First-principles data

Within r2SCAN, from the optical spectrum, La$_4$B$_2$N$_5$ (space group C2/m) is found to have a plasma frequency ω$_p$ of the free electrons of 1.98 eV.
Within r2SCAN, from the optical spectrum, Sc$_3$SbSe$_2$ (space group P$\bar{3}$m1) is found to have a plasma frequency ω$_p$ of the free electrons of 4.04 eV.
Within r2SCAN, from the optical spectrum, Sr$_5$Bi$_3$O$_{12}$ (space group P$\bar{1}$) is found to have a plasma frequency ω$_p$ of the free electrons of 1.20 eV.
Within r2SCAN, from the optical spectrum, Pd$_5$SnTe$_2$ (space group Pbam) is found to have a plasma frequency ω$_p$ of the free electrons of 4.27 eV.
Within r2SCAN, from the optical spectrum, Zr2Mo2C3 (space group R-3m) is found to have a plasma frequency ω$_p$ of the free electrons of 4.96 eV.
Sr$_2$SnBi$_2$ (space group Immm) (wavelength: 1550, thickness: 10) was studied in PBEsol, from the optical spectrum, where its plasma frequency ω$_p$ of the free electrons equals 4.06 eV.
Within r2SCAN, from the optical spectrum, Zr$_4$N (space group Cmce) is found to have a plasma frequency ω$_p$ of the free electrons of 2.46 eV.
Hf$_2$AuSb$_3$ (space group P$\bar{4}$m2) was studied in r2SCAN, from the optical spectrum, where its plasma frequency ω$_p$ of the free electrons equals 4.42 eV.
TbCoSi$_3$ (space group I4mm) was studied in r2SCAN, from the optical spectrum, where its plasma frequency ω$_p$ of the free electrons equals 4.10 eV.
Fe$_2$Ni$_3$ (space group C2/m) was studied in r2SCAN, from the optical spectrum, where its plasma frequency ω$_p$ of the free electrons equals 6.36 eV.
Within r2SCAN, from the optical spectrum, ZrZn$_2$Ge$_2$ (space group P$\bar{3}$m1) is found to have a plasma frequency ω$_p$ of the free electrons of 3.42 eV.
Within r2SCAN, from the optical spectrum, W$_2$Si (space group I4/mcm) is found to have a plasma frequency ω$_p$ of the free electrons of 5.56 eV.
Ru$_3$Si$_7$ (space group Im$\bar{3}$m) was studied in r2SCAN, from the optical spectrum, where its plasma frequency ω$_p$ of the free electrons equals 2.99 eV.
Ag$_3$ZnIn (space group P2$_1$3) (wavelength: 633, thickness: 10) was studied in PBEsol, from the optical spectrum, where its plasma frequency ω$_p$ of the free electrons equals 3.67 eV.
Within r2SCAN, from the optical spectrum, Rh2ZrSi (space group Cmcm) is found to have a plasma frequency ω$_p$ of the free electrons of 3.70 eV.
HoMnGe (space group Pnma) was studied in r2SCAN, from the optical spectrum, where its plasma frequency ω$_p$ of the free electrons equals 1.94 eV.